First-principles data

Compound, Symmetry, Case, Functional, Result
MoCoGaC, "P-6m2, No. 187", -, PET-OMat-S (machine-learned potential), bulk modulus 182 GPa
NbPdSi, "Pnma, No. 62", (010) in-plane biaxial strain of -1.2%, HSE06, theoretical band gap 0.0 eV